Formula, Symmetry, Theory, Density [g/cm³], Energy above competing phases [meV/atom], Cohesive energy [eV/atom]
CsLuN6Sc2Zr2, P63/mmc, r2SCAN, 6.66, 25, 6.20
TlOCN, Ima2, r2SCAN, 5.77, 90, 4.86